Computed values

Calculations on tetragonal B₅CZr₆ in P4/mmm (keeping the Zr₆CN₅ lattice) with r²SCAN+rVV10 yield a density of states N(E) averaged over approximately EF ± 0.4 eV of 0.441 states/eV per atom.

Calculations on orthorhombic MgPdScZn in Imm2 with HISS yield a density of states N(E) averaged over approximately EF ± 0.4 eV of 0.438 states/eV per atom.

With r²SCAN, we obtain for cubic As₄C₂Si in Pn3̄m a density of states N(E) averaged over approximately EF ± 0.4 eV of 0.767 states/eV per atom.

With r²SCAN, we obtain for tetragonal BaSr₄Zn in P4/mmm a density of states N(E) averaged over approximately EF ± 0.4 eV of 1.176 states/eV per atom and a highest Γ-point phonon frequency of the simulation cell of 110.3 cm^-1.

Calculations on tetragonal Al₃GaGe₄Mn₄ in I4mm with LAK yield a density of states N(E) averaged over approximately EF ± 0.4 eV of 0.419 states/eV per atom, a spin polarisation near the Fermi level of -9.06 % and a largest local spin magnetic moment μ_spin of 3.073 μ_B.

With revTPSS, we obtain for tetragonal IrMo₄Rh₃ in I4/mmm a density of states N(E) averaged over approximately EF ± 0.4 eV of 0.629 states/eV per atom.

Calculations on tetragonal RuTi in P4/mmm with TPSS yield a density of states N(E) averaged over approximately EF ± 0.4 eV of 0.289 states/eV per atom.

Calculations on monoclinic CHf₂N₃Ti₄ in C2 with r²SCAN yield a density of states N(E) averaged over approximately EF ± 0.4 eV of 0.360 states/eV per atom, a highest Γ-point phonon frequency of the simulation cell of 666.8 cm^-1 and a HfTi₂N₂–HfTi₂C₂ mixing energy (Immm endmembers as reference) of -22.08 meV per atom.

With PBEsol, we obtain for cubic MgPt₄Sb₄Y₃ in P4̄3m a density of states N(E) averaged over approximately EF ± 0.4 eV of 0.290 states/eV per atom, a G_VRH of 47.04 GPa, a modulus of elasticity (Hill average) of 123.0 GPa, a highest Γ-point phonon frequency of the simulation cell of 225.9 cm^-1, a MgPtSb–YPtSb mixing energy (F4̄3m endmembers as reference) of 24.80 meV per atom and a ν (Hill average) of 0.308.

Calculations on tetragonal Au₂Pt₃Rh₃Zn₄ in I4/mmm with HISS yield a density of states N(E) averaged over approximately EF ± 0.4 eV of 0.396 states/eV per atom and a Pt₃AuZn₂–Rh₃AuZn₂ mixing energy (P4/mmm endmembers as reference) of -14.96 meV per atom.

Calculations on rhombohedral Sn₃Te₈Zr in R3̄m with LDA yield a density of states N(E) averaged over approximately EF ± 0.4 eV of 0.649 states/eV per atom.

With LDA, we obtain for pyrite-type platinum diantimonide (-2.25% biaxial strain parallel to (001)) a density of states N(E) averaged over approximately EF ± 0.4 eV of 0.168 states/eV per atom, an E(ε) − E(0) of 20.20 meV per atom and an average in-plane stress (σxx + σyy)/2 (tensile > 0) of -6.694 GPa.

Calculations on orthorhombic Ir₂Pt₃RhTi₂ in Fmmm with HSEsol yield a density of states N(E) averaged over approximately EF ± 0.4 eV of 0.372 states/eV per atom, a highest Γ-point phonon frequency of the simulation cell of 254.8 cm^-1 and a TiIrPt₂–TiIrRh₂ mixing energy (P4/mmm endmembers as reference) of -26.53 meV per atom.

With TM, we obtain for cubic Nb₄Rh₄SbSn₃ in P4̄3m (-1% biaxial strain parallel to (111)) a density of states N(E) averaged over approximately EF ± 0.4 eV of 0.858 states/eV per atom.

Calculations on monoclinic AuNi₄ in C2/m with PBEsol yield a density of states N(E) averaged over approximately EF ± 0.4 eV of 1.427 states/eV per atom, a spin polarisation near the Fermi level of -64.57 %, a highest Γ-point phonon frequency of the simulation cell of 292.4 cm^-1 and a largest local spin magnetic moment μ_spin of 0.691 μ_B.

With LDA, we obtain for Pt6ZnGa in Cmmm a density of states N(E) averaged over approximately EF ± 0.4 eV of 0.907 states/eV per atom.